Simulation summary

Task: estimate the harmonic transition-state theory on rev-vdW-DF2 result for the reaction step from AlH$_3$F* and RuOF$_3$* to RuHOF$_3$* and AlH$_2$F* on the Ru(0001) facet (remark: this method missed its lab check on barriers; the path may rise further; only an estimate, as no saddle converged).
Answer: log10 of the forward rate constant in s⁻¹ (200 °C, per site at unit coverages) 2.6, log10 of the forward rate constant in s⁻¹ (300 °C, per site at unit coverages) 4.4, log10 of the forward rate constant in s⁻¹ (400 °C, per site at unit coverages) 5.7 and log10 of the backward rate constant in s⁻¹ (300 °C, per site at unit coverages) 8.2

Q: What does harmonic transition-state theory on rev-vdW-DF2 give for the reaction CH2C(O)CHC(CH)O* + O* → CH2C(O)CHC(C)O* + OH* on Mo(111) (remark: this method missed its lab check on barriers)?
A: The log10 of the forward rate constant in s⁻¹ (200 °C, per site at unit coverages) is 3.2, the log10 of the forward rate constant in s⁻¹ (300 °C, per site at unit coverages) is 4.9, the log10 of the forward rate constant in s⁻¹ (400 °C, per site at unit coverages) is 6.1 and the log10 of the backward rate constant in s⁻¹ (300 °C, per site at unit coverages) is 3.3.

Q: What does harmonic transition-state theory on rev-vdW-DF2 give for the elementary step SiCl$_3$I* + * → SiCl$_3$* + I* on C54-TiSi$_2$(111) with Si termination (remark: this method missed its lab check on barriers)?
A: The log10 of the forward rate constant in s⁻¹ (200 °C) is 10.5, the log10 of the forward rate constant in s⁻¹ (300 °C) is 10.8, the log10 of the forward rate constant in s⁻¹ (400 °C) is 11.1, the log10 of the backward rate constant in s⁻¹ (300 °C, per site at unit coverages) is 0.6 and the log10 of the reaction probability per collision from the gas (300 °C) is -2.3.

Task: estimate the harmonic transition-state theory on RPBE//rev-vdW-DF2 result for Me-amd* + CH$_3$OH* → HMe-amd* + CH$_3$O* on the Rh(111) surface (HMe-amd: N,N'-dimethylacetamidine, Me-amd: N,N'-dimethylacetamidinate).
Answer: log10 of the forward rate constant in s⁻¹ (200 °C, per site at unit coverages) 4.8, log10 of the forward rate constant in s⁻¹ (300 °C, per site at unit coverages) 5.7, log10 of the forward rate constant in s⁻¹ (400 °C, per site at unit coverages) 6.4 and log10 of the backward rate constant in s⁻¹ (300 °C, per site at unit coverages) 11.7

Q: What does harmonic transition-state theory on RPBE//rev-vdW-DF2 give for *TaF$_4$ → *TaF$_3$ + *F on Al$_3$Ta(110) (Al-terminated)?
A: The log10 of the forward rate constant in s⁻¹ (200 °C) is 7.6, the log10 of the forward rate constant in s⁻¹ (300 °C) is 8.5, the log10 of the forward rate constant in s⁻¹ (400 °C) is 9.1 and the log10 of the backward rate constant in s⁻¹ (300 °C, per site at unit coverages) is 10.4.

Task: estimate the harmonic transition-state theory on optB88-vdW//rev-vdW-DF2 result for the reaction Ir(cyclo[C(CH2)CHCHCHCH])(chd)* → Ir(chd)* + cyclo[C(CH2)CHCHCHCH]* on Ir(111) (chd: 1,3-cyclohexadiene) (remark: the same calculation in rev-vdW-DF2 missed its lab check on barriers).
Answer: log10 of the forward rate constant in s⁻¹ (200 °C) 10.2, log10 of the forward rate constant in s⁻¹ (300 °C) 10.7, log10 of the forward rate constant in s⁻¹ (400 °C) 11.2 and log10 of the backward rate constant in s⁻¹ (300 °C, per site at unit coverages) 4.2

Task: estimate the harmonic transition-state theory on r2SCAN+rVV10//rev-vdW-DF2 result for *TiCl$_4$ → *TiCl$_3$ + *Cl on Al$_3$Ti(110) (Al-terminated) (remark: the same calculation in rev-vdW-DF2 missed its lab check on barriers; may include the slab's own magnetism).
Answer: log10 of the forward rate constant in s⁻¹ (200 °C) 8.0, log10 of the forward rate constant in s⁻¹ (300 °C) 9.0, log10 of the forward rate constant in s⁻¹ (400 °C) 9.6, log10 of the backward rate constant in s⁻¹ (300 °C, per site at unit coverages) 10.7 and log10 of the reaction probability per collision from the gas (300 °C) 0.0

Q: What does harmonic transition-state theory on rev-vdW-DF2 give for the reaction CpH* → (Cp)* + H* on Mo/N-terminated β-Mo2N(001) (remark: this method missed its lab check on barriers)?
A: The log10 of the forward rate constant in s⁻¹ (200 °C) is 2.7, the log10 of the forward rate constant in s⁻¹ (300 °C) is 4.7, the log10 of the forward rate constant in s⁻¹ (400 °C) is 6.1, the log10 of the backward rate constant in s⁻¹ (300 °C, per site at unit coverages) is 3.3 and the log10 of the reaction probability per collision from the gas (300 °C) is 0.0.